Relaxed structures from a DFT study of one impact of a neutral 25 eV Cl atom on a rearranged form of bare β-Si3N4(0001); incident along the normal, aimed at a point 0.1 Å from the highest Si atom, on a line that passes 0.10 Å from Si 0.6 Å below the top and 1.66 Å from N at the top

They can include metastable forms, forms that only their symmetry keeps from distorting, and reference structures, such as a clean host or a free molecule. Many lattices were held, and may come from another functional. Learned potentials proposed many of the starting structures, and made any amorphous part.

A slab after an impact (1 Cl, 18 H, 60 N and 45 Si atoms, net moment 1 μB), relaxed in r2SCAN with the first 60 atoms held:
124
Lattice="-6.5791 11.3953 0 -13.1581 0 0 0 0 21.5" pbc="T T F"
H -2.251 0.976 2
H -6.299 1.361 2
H -11.187 1.461 2
H -8.83 4.775 2
H -12.878 5.159 2
H -4.608 5.26 2
H -15.409 8.573 2
H -6.299 8.957 2
H -11.187 9.058 2
H -8.612 1.866 2.36
H -13.816 2.727 2.36
H -3.89 3.005 2.359
H -15.191 5.664 2.36
H -7.236 6.525 2.36
H -10.469 6.803 2.359
H -8.612 9.463 2.36
H -13.816 10.323 2.36
H -17.048 10.602 2.359
N -4.386 0 3.197
Si -2.672 0.212 3.197
Si -5.427 1.379 3.197
Si -11.638 2.207 3.197
N -13.362 2.392 3.197
N -8.549 2.426 3.197
N -4.406 2.779 3.197
N -10.965 3.798 3.197
Si -9.251 4.011 3.197
Si -12.006 5.177 3.197
Si -5.059 6.006 3.197
N -15.128 6.225 3.197
N -6.782 6.191 3.197
N -10.985 6.577 3.197
N -4.386 7.597 3.197
Si -15.83 7.809 3.197
Si -5.427 8.975 3.197
Si -11.638 9.804 3.197
N -13.362 9.989 3.197
N -8.549 10.023 3.197
N -17.564 10.375 3.197
N -8.772 0 4.649
N -2.173 1.02 4.649
N -11.188 1.372 4.649
N -6.376 1.406 4.649
Si -8.099 1.591 4.649
Si -14.31 2.42 4.649
Si -3.908 3.586 4.649
N -2.193 3.799 4.649
N -8.752 4.818 4.649
N -12.955 5.205 4.649
N -4.609 5.171 4.649
Si -14.678 5.389 4.649
Si -7.731 6.218 4.649
Si -10.487 7.384 4.649
N -8.772 7.597 4.649
N -15.331 8.617 4.649
N -11.188 8.969 4.649
N -6.376 9.003 4.649
Si -8.099 9.188 4.649
Si -14.31 10.017 4.649
Si -17.066 11.183 4.649
Si -5.342 1.317 6.039
Si -15.851 7.792 6.048
N -10.91 11.348 5.986
Si -2.648 0.195 6.057
Si -11.718 2.196 6.123
N -13.414 2.463 6.114
N -4.396 2.757 6.072
N -10.964 3.744 6.136
Si -9.272 4.018 6.114
Si -5.126 5.969 6.111
N -15.138 6.221 6.095
N -6.836 6.241 6.118
N -10.966 6.603 6.127
N -4.377 7.519 6.087
Si -5.362 8.921 6.077
Si -11.654 9.835 6.063
N -13.373 10.042 6.109
N -17.511 10.354 6.118
N -8.436 2.447 6.159
Si -11.993 5.159 6.155
N -8.421 10.031 6.151
N -2.427 1.262 7.338
N -15.462 8.772 7.36
N -11.539 1.221 7.523
Si -3.866 3.607 7.522
N -9.005 5.047 7.476
N -4.889 4.988 7.488
N -11.177 9.065 7.505
Si -14.371 10.071 7.544
N -6.126 1.076 7.601
Si -7.787 1.695 7.626
Si -14.376 2.486 7.568
N -12.93 5.118 7.571
Si -14.608 5.46 7.553
Si -7.767 6.3 7.584
Si -10.452 7.445 7.574
N -6.164 8.722 7.632
Si -17.043 11.284 7.587
N -15.361 3.907 7.717
Si -7.839 9.295 7.658
N -8.721 0.166 7.786
N -8.723 7.747 7.824
Si -12.751 0.396 8.617
Si -6.032 4.184 8.574
N -7.504 3.027 8.7
Si -12.256 8.617 8.719
N -7.647 10.621 8.747
Si -4.872 1.35 8.816
Si -2.183 0.552 8.906
N -4.753 3.035 8.94
N -14.508 6.524 8.903
N -11.559 7.105 8.943
Si -15.321 8.016 8.922
Si -18.078 9.004 8.859
N -13.843 1.672 9.038
Si -8.472 4.401 8.989
N -7.079 5.505 9.015
N -13.742 9.289 9.016
N -17.986 10.693 8.981
Si -12.809 5.863 9.244
N -3.756 0.387 9.51
N -16.896 8.107 9.504
Cl -9.775 4.319 10.501
N -12.695 5.14 10.718

A slab (18 H, 60 N and 45 Si atoms), relaxed in PBEsol with the first 60 atoms held:
123
Lattice="-6.5791 11.3953 0 -13.1581 0 0 0 0 21.5" pbc="T T F"
H -2.251 0.976 2
H -6.299 1.361 2
H -11.187 1.461 2
H -8.83 4.775 2
H -12.878 5.159 2
H -4.608 5.26 2
H -15.409 8.573 2
H -6.299 8.957 2
H -11.187 9.058 2
H -8.612 1.866 2.36
H -13.816 2.727 2.36
H -3.89 3.005 2.359
H -15.191 5.664 2.36
H -7.236 6.525 2.36
H -10.469 6.803 2.359
H -8.612 9.463 2.36
H -13.816 10.323 2.36
H -17.048 10.602 2.359
N -4.386 0 3.197
Si -2.672 0.212 3.197
Si -5.427 1.379 3.197
Si -11.638 2.207 3.197
N -13.362 2.392 3.197
N -8.549 2.426 3.197
N -4.406 2.779 3.197
N -10.965 3.798 3.197
Si -9.251 4.011 3.197
Si -12.006 5.177 3.197
Si -5.059 6.006 3.197
N -15.128 6.225 3.197
N -6.782 6.191 3.197
N -10.985 6.577 3.197
N -4.386 7.597 3.197
Si -15.83 7.809 3.197
Si -5.427 8.975 3.197
Si -11.638 9.804 3.197
N -13.362 9.989 3.197
N -8.549 10.023 3.197
N -17.564 10.375 3.197
N -8.772 0 4.649
N -2.173 1.02 4.649
N -11.188 1.372 4.649
N -6.376 1.406 4.649
Si -8.099 1.591 4.649
Si -14.31 2.42 4.649
Si -3.908 3.586 4.649
N -2.193 3.799 4.649
N -8.752 4.818 4.649
N -12.955 5.205 4.649
N -4.609 5.171 4.649
Si -14.678 5.389 4.649
Si -7.731 6.218 4.649
Si -10.487 7.384 4.649
N -8.772 7.597 4.649
N -15.331 8.617 4.649
N -11.188 8.969 4.649
N -6.376 9.003 4.649
Si -8.099 9.188 4.649
Si -14.31 10.017 4.649
Si -17.066 11.183 4.649
Si -2.658 0.215 6.082
Si -5.355 1.308 6.075
Si -11.712 2.171 6.123
N -13.406 2.492 6.113
N -4.396 2.771 6.105
N -10.924 3.704 6.097
Si -9.238 4.013 6.082
Si -11.935 5.106 6.075
Si -5.132 5.97 6.123
N -6.827 6.291 6.113
N -10.975 6.57 6.104
N -4.344 7.503 6.096
Si -15.817 7.812 6.082
Si -5.355 8.905 6.075
Si -11.712 9.769 6.123
N -13.406 10.09 6.113
N -17.554 10.368 6.104
N -10.923 11.302 6.097
N -8.417 2.454 6.156
N -14.996 6.253 6.156
N -8.417 10.051 6.156
N -2.423 1.335 7.344
N -9.002 5.133 7.344
N -15.581 8.932 7.344
N -11.542 1.209 7.533
N -4.961 5.009 7.533
N -11.542 8.807 7.533
N -6.165 1.1 7.642
Si -14.351 2.548 7.588
Si -3.879 3.658 7.586
N -12.744 4.898 7.643
Si -7.772 6.346 7.588
Si -10.459 7.457 7.585
N -6.165 8.696 7.642
Si -14.352 10.145 7.588
Si -17.038 11.254 7.586
Si -7.831 1.729 7.66
Si -14.41 5.526 7.66
Si -7.831 9.324 7.66
N -8.742 0.213 7.815
N -15.321 4.01 7.814
N -8.742 7.809 7.814
Si -12.745 0.399 8.619
Si -6.165 4.2 8.619
Si -12.744 7.997 8.619
N -7.636 3.069 8.745
N -14.216 6.866 8.744
N -7.638 10.664 8.744
Si -4.892 1.381 8.847
Si -11.469 5.178 8.846
Si -18.049 8.975 8.846
Si -2.179 0.608 8.918
Si -8.756 4.407 8.918
Si -15.336 8.205 8.919
N -4.821 3.078 8.994
N -11.4 6.876 8.993
N -17.979 10.673 8.993
N -13.817 1.715 9.068
N -7.237 5.516 9.067
N -13.817 9.313 9.067
N -3.74 0.447 9.545
N -10.318 4.245 9.545
N -16.897 8.043 9.545

A slab after an impact (1 Cl, 18 H, 60 N and 45 Si atoms, net moment 1 μB), relaxed in PBEsol with the first 60 atoms held:
124
Lattice="-6.5791 11.3953 0 -13.1581 0 0 0 0 21.5" pbc="T T F"
H -2.251 0.976 2
H -6.299 1.361 2
H -11.187 1.461 2
H -8.83 4.775 2
H -12.878 5.159 2
H -4.608 5.26 2
H -15.409 8.573 2
H -6.299 8.957 2
H -11.187 9.058 2
H -8.612 1.866 2.36
H -13.816 2.727 2.36
H -3.89 3.005 2.359
H -15.191 5.664 2.36
H -7.236 6.525 2.36
H -10.469 6.803 2.359
H -8.612 9.463 2.36
H -13.816 10.323 2.36
H -17.048 10.602 2.359
N -4.386 0 3.197
Si -2.672 0.212 3.197
Si -5.427 1.379 3.197
Si -11.638 2.207 3.197
N -13.362 2.392 3.197
N -8.549 2.426 3.197
N -4.406 2.779 3.197
N -10.965 3.798 3.197
Si -9.251 4.011 3.197
Si -12.006 5.177 3.197
Si -5.059 6.006 3.197
N -15.128 6.225 3.197
N -6.782 6.191 3.197
N -10.985 6.577 3.197
N -4.386 7.597 3.197
Si -15.83 7.809 3.197
Si -5.427 8.975 3.197
Si -11.638 9.804 3.197
N -13.362 9.989 3.197
N -8.549 10.023 3.197
N -17.564 10.375 3.197
N -8.772 0 4.649
N -2.173 1.02 4.649
N -11.188 1.372 4.649
N -6.376 1.406 4.649
Si -8.099 1.591 4.649
Si -14.31 2.42 4.649
Si -3.908 3.586 4.649
N -2.193 3.799 4.649
N -8.752 4.818 4.649
N -12.955 5.205 4.649
N -4.609 5.171 4.649
Si -14.678 5.389 4.649
Si -7.731 6.218 4.649
Si -10.487 7.384 4.649
N -8.772 7.597 4.649
N -15.331 8.617 4.649
N -11.188 8.969 4.649
N -6.376 9.003 4.649
Si -8.099 9.188 4.649
Si -14.31 10.017 4.649
Si -17.066 11.183 4.649
N -10.834 6.362 5.998
Si -2.671 0.236 6.087
Si -5.344 1.268 6.091
Si -11.65 2.262 6.148
N -8.514 2.392 6.053
N -13.376 2.536 6.099
N -4.4 2.745 6.092
Si -12.119 5.159 6.114
Si -5.085 5.985 6.094
N -15.084 6.29 6.127
N -4.396 7.56 6.087
Si -15.856 7.864 6.087
Si -5.379 8.952 6.063
N -13.399 10.056 6.135
N -17.61 10.408 6.113
N -10.921 11.247 6.147
N -6.873 6.166 6.187
Si -11.698 9.678 6.19
N -8.414 10.074 6.153
Si -8.149 4.091 6.294
N -11.031 3.84 6.361
Si -9.938 5.108 6.919
N -2.402 1.377 7.328
N -15.665 9.039 7.334
N -11.523 1.257 7.54
Si -7.733 1.817 7.508
N -4.719 5.089 7.457
Si -14.329 2.604 7.565
Si -3.832 3.643 7.56
N -11.577 8.63 7.592
Si -14.386 10.235 7.587
Si -17.031 11.297 7.576
N -6.146 1.032 7.698
N -12.888 5.262 7.658
Si -14.561 5.642 7.681
N -6.287 8.615 7.658
Si -7.923 9.452 7.703
N -8.742 0.328 7.792
N -7.287 3.503 7.767
N -15.306 4.031 7.802
Si -7.287 6.88 7.884
N -8.724 7.945 8.092
Si -10.43 7.464 8.339
Si -6.035 4.483 8.483
N -10.255 5.69 8.492
Si -12.741 0.484 8.599
N -14.4 6.991 8.767
Si -12.907 8.143 8.771
N -7.63 10.759 8.759
Si -2.168 0.713 8.93
Si -4.885 1.48 8.871
Si -15.458 8.335 8.933
Si -18.136 9.003 8.898
N -18.035 10.69 8.941
N -4.835 3.175 8.973
N -13.799 1.796 9.052
Si -11.87 5.576 9.094
N -6.775 5.882 9.07
N -13.959 9.473 9.11
N -3.72 0.556 9.565
N -11.727 7.252 9.628
N -16.99 8.098 9.596
N -12.474 4.473 10.312
Cl -11.312 3.698 11.199

A slab (18 H, 60 N and 45 Si atoms), relaxed in RPBE with the first 60 atoms held:
123
Lattice="-6.5791 11.3953 0 -13.1581 0 0 0 0 21.5" pbc="T T F"
H -2.251 0.976 2
H -6.299 1.361 2
H -11.187 1.461 2
H -8.83 4.775 2
H -12.878 5.159 2
H -4.608 5.26 2
H -15.409 8.573 2
H -6.299 8.957 2
H -11.187 9.058 2
H -8.612 1.866 2.36
H -13.816 2.727 2.36
H -3.89 3.005 2.359
H -15.191 5.664 2.36
H -7.236 6.525 2.36
H -10.469 6.803 2.359
H -8.612 9.463 2.36
H -13.816 10.323 2.36
H -17.048 10.602 2.359
N -4.386 0 3.197
Si -2.672 0.212 3.197
Si -5.427 1.379 3.197
Si -11.638 2.207 3.197
N -13.362 2.392 3.197
N -8.549 2.426 3.197
N -4.406 2.779 3.197
N -10.965 3.798 3.197
Si -9.251 4.011 3.197
Si -12.006 5.177 3.197
Si -5.059 6.006 3.197
N -15.128 6.225 3.197
N -6.782 6.191 3.197
N -10.985 6.577 3.197
N -4.386 7.597 3.197
Si -15.83 7.809 3.197
Si -5.427 8.975 3.197
Si -11.638 9.804 3.197
N -13.362 9.989 3.197
N -8.549 10.023 3.197
N -17.564 10.375 3.197
N -8.772 0 4.649
N -2.173 1.02 4.649
N -11.188 1.372 4.649
N -6.376 1.406 4.649
Si -8.099 1.591 4.649
Si -14.31 2.42 4.649
Si -3.908 3.586 4.649
N -2.193 3.799 4.649
N -8.752 4.818 4.649
N -12.955 5.205 4.649
N -4.609 5.171 4.649
Si -14.678 5.389 4.649
Si -7.731 6.218 4.649
Si -10.487 7.384 4.649
N -8.772 7.597 4.649
N -15.331 8.617 4.649
N -11.188 8.969 4.649
N -6.376 9.003 4.649
Si -8.099 9.188 4.649
Si -14.31 10.017 4.649
Si -17.066 11.183 4.649
Si -2.653 0.211 6.102
Si -5.356 1.312 6.101
Si -11.72 2.163 6.144
N -13.421 2.479 6.137
N -4.392 2.78 6.127
N -10.924 3.698 6.117
Si -9.232 4.01 6.103
Si -11.934 5.11 6.1
Si -5.141 5.961 6.143
N -6.842 6.278 6.137
N -10.972 6.579 6.127
N -4.345 7.497 6.117
Si -15.811 7.809 6.102
Si -5.355 8.908 6.1
Si -11.721 9.76 6.144
N -13.421 10.076 6.137
N -17.55 10.377 6.127
N -10.925 11.295 6.117
N -8.398 2.453 6.18
N -14.977 6.252 6.181
N -8.398 10.051 6.18
N -2.426 1.309 7.399
N -9.005 5.108 7.4
N -15.583 8.906 7.4
N -11.546 1.219 7.579
Si -14.357 2.535 7.635
Si -3.884 3.664 7.632
N -4.966 5.018 7.579
Si -7.779 6.335 7.635
Si -10.465 7.463 7.632
N -11.547 8.816 7.58
Si -14.357 10.132 7.636
Si -17.042 11.261 7.632
N -6.15 1.106 7.69
Si -7.825 1.731 7.708
N -12.728 4.904 7.69
Si -14.403 5.528 7.708
N -6.15 8.703 7.689
Si -7.825 9.327 7.707
N -8.742 0.211 7.87
N -15.32 4.009 7.869
N -8.743 7.808 7.869
Si -12.744 0.408 8.696
Si -6.165 4.209 8.695
Si -12.744 8.005 8.698
N -7.642 3.053 8.828
N -14.221 6.85 8.829
N -7.643 10.649 8.828
Si -4.886 1.387 8.922
Si -11.463 5.183 8.921
Si -18.043 8.982 8.921
Si -2.191 0.597 8.995
Si -8.769 4.396 8.996
Si -15.349 8.193 8.996
N -13.821 1.731 9.148
N -4.804 3.094 9.081
N -7.242 5.531 9.148
N -11.383 6.891 9.082
N -13.821 9.328 9.15
N -17.962 10.69 9.082
N -16.91 8.031 9.649
N -3.753 0.435 9.65
N -10.331 4.232 9.65

A slab after an impact (1 Cl, 18 H, 60 N and 45 Si atoms, net moment 1 μB), relaxed in RPBE with the first 60 atoms held:
124
Lattice="-6.5791 11.3953 0 -13.1581 0 0 0 0 21.5" pbc="T T F"
H -2.251 0.976 2
H -6.299 1.361 2
H -11.187 1.461 2
H -8.83 4.775 2
H -12.878 5.159 2
H -4.608 5.26 2
H -15.409 8.573 2
H -6.299 8.957 2
H -11.187 9.058 2
H -8.612 1.866 2.36
H -13.816 2.727 2.36
H -3.89 3.005 2.359
H -15.191 5.664 2.36
H -7.236 6.525 2.36
H -10.469 6.803 2.359
H -8.612 9.463 2.36
H -13.816 10.323 2.36
H -17.048 10.602 2.359
N -4.386 0 3.197
Si -2.672 0.212 3.197
Si -5.427 1.379 3.197
Si -11.638 2.207 3.197
N -13.362 2.392 3.197
N -8.549 2.426 3.197
N -4.406 2.779 3.197
N -10.965 3.798 3.197
Si -9.251 4.011 3.197
Si -12.006 5.177 3.197
Si -5.059 6.006 3.197
N -15.128 6.225 3.197
N -6.782 6.191 3.197
N -10.985 6.577 3.197
N -4.386 7.597 3.197
Si -15.83 7.809 3.197
Si -5.427 8.975 3.197
Si -11.638 9.804 3.197
N -13.362 9.989 3.197
N -8.549 10.023 3.197
N -17.564 10.375 3.197
N -8.772 0 4.649
N -2.173 1.02 4.649
N -11.188 1.372 4.649
N -6.376 1.406 4.649
Si -8.099 1.591 4.649
Si -14.31 2.42 4.649
Si -3.908 3.586 4.649
N -2.193 3.799 4.649
N -8.752 4.818 4.649
N -12.955 5.205 4.649
N -4.609 5.171 4.649
Si -14.678 5.389 4.649
Si -7.731 6.218 4.649
Si -10.487 7.384 4.649
N -8.772 7.597 4.649
N -15.331 8.617 4.649
N -11.188 8.969 4.649
N -6.376 9.003 4.649
Si -8.099 9.188 4.649
Si -14.31 10.017 4.649
Si -17.066 11.183 4.649
N -4.409 -0.001 6.048
Si -2.712 0.223 6.071
Si -5.437 1.378 6.137
N -13.384 2.466 6.144
N -4.454 2.816 6.125
Si -5.078 6.016 6.084
N -15.119 6.213 6.124
N -6.783 6.261 6.083
N -4.377 7.572 6.096
Si -15.847 7.796 6.07
Si -5.407 8.946 6.068
Si -11.681 9.849 6.084
N -8.517 10.046 6.132
N -17.519 10.322 6.106
Si -11.673 2.125 6.224
N -8.438 2.404 6.21
Si -9.156 4.023 6.206
Si -11.959 5.105 6.163
N -10.946 6.571 6.175
N -13.405 10.019 6.152
N -10.885 3.728 6.286
N -2.455 1.256 7.381
N -4.612 5.191 7.513
N -15.45 8.669 7.453
N -6.381 8.679 7.476
N -11.587 1.085 7.637
Si -14.347 2.418 7.626
Si -3.881 3.634 7.584
N -8.545 5.015 7.626
N -12.911 5.086 7.609
Si -14.634 5.418 7.589
Si -10.478 7.457 7.623
N -11.214 9.067 7.555
Si -14.405 10.009 7.612
N -6.243 1.236 7.727
Si -7.515 6.598 7.663
Si -7.985 9.344 7.656
Si -17.161 11.057 7.696
N -8.836 0.002 7.821
Si -8.033 1.575 7.782
N -15.335 3.858 7.792
N -8.802 7.775 7.885
Si -12.836 0.213 8.732
Si -7.84 4.043 8.849
Si -12.274 8.675 8.816
Si -5.675 4.989 8.88
Si -5.254 8.369 8.919
N -7.838 10.567 8.863
Si -2.303 0.588 8.999
Si -5.041 1.61 8.998
N -14.473 6.452 9.03
N -6.282 6.679 9.043
Si -15.396 7.938 9.028
N -18.179 10.329 8.989
N -4.802 3.317 9.099
Si -12.788 5.894 9.147
N -11.554 7.133 9.086
N -13.868 1.614 9.155
N -8.305 2.508 9.159
N -13.769 9.305 9.158
N -3.897 0.59 9.627
N -16.959 7.828 9.594
N -12.374 4.794 10.49
Cl -13.103 5.227 11.945
